First-principles data

A Re dopant on an Al site in wurtzite AlN (P63mc) (q = +3, S = 1/2, approximate Cs symmetry) was studied in r2SCAN on HSE06 geometries, where its total spin population on the Al atoms equals 0.09 electrons, its total spin population on the N atoms equals 0.27 electrons and its total spin population on the Re atoms equals 0.65 electrons.